Simulation summary

Q: What does r²SCAN give for a nearest-neighbor C_Al–C_O pair in corundum (Al2O3) (net charge -3 e)?
A: The Bader charge on a single Al atom at 3.4 Å from the defect centre is 2.51 e.